First-principles data

crystal; case; theory; remark; Mo-O bond distance [angstrom]; minimum Mo–Mo bond length [angstrom]; largest bond length d(Mo–Mo) [angstrom]; Mo(surface)-C(adsorbate) bond distance [angstrom]; Mo(surface)-Ru(adsorbate) bond distance [angstrom]
Mo(110), with half a layer of O in threefold hollows (2×1); "surface Mo atom (bonded to O and 10 Mo, and to C and Ru of the adsorbate; 1.2 Å below the adsorbate-free surface's top heavy atom; one of 2 alike) beside reacted tricarbonyl(2,3-dimethylbutadiene)ruthenium (split into C8H10O2Ru (on Mo and O) and CO (on Mo)), coverage 0.89 per nm²"; r2SCAN+rVV10; other products may be lower; 2.20; 2.63; 3.18; 2.05; 2.66